First-principles data

Si₁₋ₓGeₓ (x = 0.34375)/Si₁₋ₓGeₓ (x = 0.15625) interface, strained to Si (001)
functional: HSE06 + spin-orbit coupling
conduction band lineup (Si₀.₈₄₃₇₅Ge₀.₁₅₆₂₅ measured from Si₀.₆₅₆₂₅Ge₀.₃₄₃₇₅): -0.070 eV
valence band lineup (Si₀.₆₅₆₂₅Ge₀.₃₄₃₇₅ measured from Si₀.₈₄₃₇₅Ge₀.₁₅₆₂₅): 0.196 eV
calculated band gap of Si₀.₆₅₆₂₅Ge₀.₃₄₃₇₅: 0.875 eV
calculated band gap of Si₀.₈₄₃₇₅Ge₀.₁₅₆₂₅: 1.001 eV

GaAs₁₋ₓPₓ (x = 0.3125)/AlAs interface, strained to Al₀.₆₈₇₅Ga₀.₃₁₂₅As (001)
functional: HSE06 + spin-orbit coupling
conduction band lineup (AlAs measured from GaAs₀.₆₈₇₅P₀.₃₁₂₅): -0.055 eV
valence band lineup (GaAs₀.₆₈₇₅P₀.₃₁₂₅ measured from AlAs): 0.517 eV
calculated band gap of GaAs₀.₆₈₇₅P₀.₃₁₂₅: 1.524 eV
calculated band gap of AlAs: 1.986 eV